First-principles data

formula, symmetry, system, functional, remark, density of states within about 0.2 eV of the Fermi energy [states/eV per atom]
rhombohedral PbSiSb2, "R3m, #160", at 4 GPa, SCAN, "doubtful: the k-mesh, or the interpolation on it, may be too coarse", 0.375